Simulation summary

Calculations on VTi₃O₈ (#12) with PBEsol yield a cell parameter a of 9.152 Å, a b-axis lattice constant of 5.824 Å and a c of 4.575 Å.
With PW91, we obtain for vanadium-gallium (#65) a cell volume per atom of 14.0 A^3/atom.